{"compound": "Al3Ti", "space_group": "I4/mmm", "system": "interstitial N, D022 structure", "method": "PBEsol", "remark": "not checked against measurements", "formation energy relative to the most stable N site in the extreme Al-rich limit, where a native defect has zero formation energy [eV]": 0.00, "formation energy relative to the most stable N site in the extreme Ti-rich limit, where a native defect has zero formation energy [eV]": 0.00, "formation energy above that of the most favorable N site, for chemical potentials at the middle of their allowed range [eV]": 0.00}
{"compound": "InGaZnO₄ with an amorphous structure", "system": "nearest metal to an H on metal at interstitial H (charge -1)", "method": "LAK on r²SCAN geometries", "remark": "such values missed their lab check; a learned potential made the glass; some sites aren't minima in HSE06; some sites include a lasting rearrangement of the glass; most sites probably have a lower form", "average absolute value of e²qQ/h (C_Q) for ⁷¹Ga at 17 such sites occupied by gallium [MHz]": 19.5, "smallest absolute ⁷¹Ga NQCC (C_Q) across 17 sites where that atom is Ga [MHz]": 6.7, "maximum absolute ⁷¹Ga quadrupolar coupling constant C_Q among 17 sites where that atom is Ga [MHz]": 37.0, "1σ dispersion of the absolute quadrupole coupling constant C_Q of gallium-71 over 17 sites occupied by gallium [MHz]": 9.4, "size of the quadrupole coupling C_Q of ⁷¹Ga (mean over the 8 sites where it's bonded to 3 O and 1 H) [MHz]": 19.5, "size of the quadrupole coupling C_Q of ⁷¹Ga (mean over the 7 sites where it's bonded to 4 O and 1 H) [MHz]": 22.6}
{"compound": "gas-phase dissociative ionization e⁻ + InH3(PMe3) → InH2(PMe3) + H⁺ + 2 e⁻", "method": "B2GP-PLYP-D3(BJ)//ωB97X-D3(BJ)", "remark": "not checked against measurements", "0 K thermochemical threshold energy [eV]": 16.62}
{"compound": "α-cristobalite SiO₂(101) slab with single (Q3) silanols at a coverage of 4.9 nm⁻²", "system": "adsorbed product of the step O-GaEt2* + H2O → O-GaEt(OH)* + C2H6 (earlier: GaEt3 binds at O-H and loses Et as C2H6), adsorption density 0.61 nm⁻²", "method": "r²SCAN on r²SCAN+rVV10 geometries", "remark": "the product may have lower forms", "vacuum-level shift upon adsorption (vs. the adsorbate-free surface) [eV]": -0.41}
{"compound": "hydroxylated α-Al₂O₃(0001) (15.3 bridging OH/nm²)", "system": "Hf atom (bonded to 4 F, and to 3 O of the surface) of intact adsorbed HfF4, adsorption density 0.73 nm⁻²", "method": "PBEsol ΔSCF on r²SCAN+rVV10 geometries", "remark": "its lab check passed, but had no case like this; its calibration, in a metal, may not carry over; less sure for a transition metal in a compound", "Hf 4f7/2 XPS peak position on a binding-energy scale zeroed at the adsorbate-free surface's vacuum level and calibrated with one measured line [eV]": 20.45}
{"compound": "tetragonal (P42/nmc) HfO₂ doped with La on 6.25% of the cation sites, with compensating vacancies on 1.56% and uncompensated vacancies on 1.56% of the O sites", "system": "relaxed lattice parameters and positions (zero stress), one Hf₃₀La₂O₆₂ SQS, no configurational averaging", "method": "r²SCAN", "remark": "not checked against measurements; the tetragonal cell is distorted, and is tetragonal only on average", "minimum pseudocubic lattice parameter [angstrom]": 5.124, "pseudocubic lattice parameter bpc, with apc ≤ bpc ≤ cpc [angstrom]": 5.125, "pseudocubic long-axis length [angstrom]": 5.168}
{"compound": "diamond cubic Si", "space_group": "Fd-3m", "system": "vacancy of Si next to a vacancy of Si, charge -1, spin 1/2, about Cs symmetry, nucleus: Si with 4 Si at 2.36 to 2.40 Å, 4.32 Å from the atom with the most spin, mean of 2 alike", "method": "r²SCAN on HSE06 geometries", "remark": "the ground state is unsure; may not be the lowest state of this charge; may be spin-contaminated; not the lowest state that a search found", "atomic spin population (Voronoi partitioning) [electrons]": 0.041}
{"compound": "HF/hydroxylated m-HfO₂(001), θ(HF) = 7.6 nm⁻², bridging OH before adsorption 7.6 nm⁻²", "system": "1.05 nm² slab cell", "method": "r²SCAN+rVV10", "remark": "a rebuilt layer, which a real surface needn't reach", "ΔV_vac relative to the unmodified surface, referenced to the bulk-like potential in the slab interior [eV]": -0.30}
{"compound": "unsupported 2-cation-layer (001) slab cleaved from ferroelectric o-Hf₀.₅Zr₀.₅O₂ (Pca21)", "system": "polar axis along c, alternating Hf and Zr planes, 2 H₂O adsorbed per 26 Å² surface cell on each side", "method": "one-shot HSE06 on r²SCAN+rVV10 orbitals and geometries", "remark": "not checked against measurements; it may have no barrier to the lower form; sensitive to the arrangement of H; only metastable; the k-mesh can miss a band edge", "ionisation energy of the positively polarised face [eV]": 6.23, "IE of the P⁻ face [eV]": 6.55, "χ (P⁺ surface) [eV]": 0.69, "electron affinity (EA) on the face with negative polarisation charge [eV]": 1.01, "computed band gap Eg (counting any surface states) [eV]": 5.54}
{"compound": "amorphous 1:1:4 indium-gallium-zinc oxide", "system": "Zn atom (neighbours O at 1.94, 1.95 and 2.06 Å; nearest metal Zn at 2.71 Å; 1.71 Å from the defect) at an O vacancy (charge +1; the missing O was bonded to 1 In and 2 Zn; nearest metals Zn at 1.6 Å, Zn at 1.7 Å, Zn at 2.7 Å, In at 3.0 Å and In at 3.1 Å)", "method": "LAK on r²SCAN geometries", "remark": "not checked against measurements; a learned potential made the glass; it may ionize in a larger cell; the isotropic part lacks core polarization; this form is never the stable one in HSE06", "isotropic ⁶⁷Zn hyperfine coupling constant [MHz]": 222, "smallest-magnitude principal value of the ⁶⁷Zn hyperfine tensor [MHz]": 210, "zinc-67 principal hyperfine parameter A of intermediate magnitude [MHz]": 216, "zinc-67 principal hyperfine parameter A of largest magnitude [MHz]": 241}
{"compound": "thermal ALD of CoAl on Al/Co-terminated CoAl(110) from Co(iPr-amd)2, then AlCl3, then H2", "system": "doses: 10 Pa for 2 s then 100 Pa for 10 s then 100 Pa for 10 s, with 5 s purges, iPr-amd: N,N'-diisopropylacetamidinate", "method": "a mean-field microkinetic model on r²SCAN+rVV10//rev-vdW-DF2 (worse than guessing on published processes)", "remark": "this model missed its lab check; the precursor already loosens a ligand as it lands; the model has no sink for the precursor's carbon, so any that stays limits growth; the precursor may be bound too weakly, as this method favours another spin; the slab's lower magnetic state isn't used; no growth of CoAl, with solid AlN favoured; that may be false, as this functional puts deposition too far uphill; not yet steady", "net Al gain per ALD cycle at a substrate temperature of 200 °C [atoms/nm²]": 0.00, "net Co gain per ALD cycle at a substrate temperature of 200 °C [atoms/nm²]": 0.0065, "net Al gain per ALD cycle at a substrate temperature of 300 °C [atoms/nm²]": 0.00, "net Co gain per ALD cycle at a substrate temperature of 300 °C [atoms/nm²]": 0.041}
{"compound": "C₂H₂(ads) → 2 CH(ads) on Ru(0001) with 3.9 preadsorbed O atoms per nm²", "system": "slab cell with a surface area of 1.02 nm²", "method": "harmonic transition-state theory on r²SCAN+rVV10//rev-vdW-DF2", "remark": "the same calculation in rev-vdW-DF2 missed its lab check on clean surfaces' barriers; any barrier to entering the layer is left out", "log10 of the reactive sticking coefficient at 300 °C, neglecting site blocking by the layer": 0.0}
{"compound": "zinc-blende SiGe", "space_group": "F-43m", "system": "vacancy of Si next to interstitial H, an ordered alloy, charge -2, spin 1/2, about Cs symmetry, nucleus: Si with 4 Ge at 2.40 to 2.43 Å, 4.47 Å from the atom with the most spin, mean of 2 alike", "method": "DD-PBE0 on HSE06 geometries", "atomic spin population (Voronoi partitioning) [electrons]": 0.011}
{"compound": "amorphous 10:1:1 indium-gallium-zinc oxide", "system": "In atom (bonded to 5 O; 2.93 Å from the defect) at interstitial H (charge -1; as a hydroxyl; nearest metals In at 2.4 Å, In at 2.5 Å, In at 2.6 Å, In at 2.7 Å and In at 2.9 Å)", "method": "r²SCAN", "remark": "not checked against measurements; a learned potential made the glass; the structure isn't a minimum in HSE06; it may ionize in a larger cell; metals trap two of the electrons, and in HSE06 such forms are almost never as stable as charge +1; includes a lasting rearrangement of the glass; without the cell's charged background, about 0.2 eV higher per unit of positive charge; with the core hole its sign may differ", "initial-state indium 1s core-electron binding energy minus its mean value in the film without defects [eV]": 0.31, "initial-state contribution to the In 1s binding energy shift, referenced to the same atom with no defect present [eV]": 0.17}
{"compound": "non-crystalline Si₃N₄ with 4.3 surface NH₂ and 4.3 surface NH per square nanometer", "system": "reaction C2H3O2* + H2O → AcOH + OH* at a full inhibitor layer of acetic acid (bound by AcOH + NH2* → C2H3O2* + NH3; 4.3 per nm²), surface cell area 1.16 nm², p = 10 Pa", "method": "transition-state theory on ωB97M-V//r²SCAN+rVV10", "remark": "r2SCAN+rVV10 missed its lab check on layers' densities and losses; its edge-sharing tetrahedra may be unusually reactive; one patch of a glass that a learned potential made; the loss may only thin the layer; the saddle covers only part of the step; the slab has a lower form; the top comes before the co-reactant splits", "log10 of the net rate per site in s⁻¹ at 150 °C, ignoring competing reactions": -5.0, "log10 of the net rate per site in s⁻¹ at 250 °C, ignoring competing reactions": -4.1, "log10 of the net rate per site in s⁻¹ at 350 °C, ignoring competing reactions": -3.5, "log10 of the net rate per site in s⁻¹ at 450 °C, ignoring competing reactions": -3.0}
{"compound": "dissociative ionization of gaseous ScCl₂I into ScCl₂ + I⁺ + 2 e⁻ by electron impact", "method": "r²SCAN-D4//ωB97X-D3(BJ)", "remark": "not checked against measurements; includes a large, rough spin-orbit shift", "0 K thermochemical threshold energy [eV]": 14.19}